DFT results

crystal  system  method  remark  core-level Al 2p3/2 binding energy (from the vacuum level of the adsorbate-free surface, calibrated to one measured line) [eV]
pristine (0001) facet of α-phase Al2O3  surface Al atom (bonded to 3 O, and to O of the adsorbate; 0.3 Å above the adsorbate-free surface's top heavy atom) beside intact adsorbed MoOCl4, coverage 0.73 per nm²  HSE06 ΔSCF on r²SCAN+rVV10 geometries  its lab check passed, but had no case like this; partly dissociated, with a bond stretched by over 18%; its calibration, in a metal, may not carry over; a bond of the surface opens  78.79